Calculations on NaV4Mn3O12 (space group P-1) with PBE+U yield a volume of 10 Å³/atom.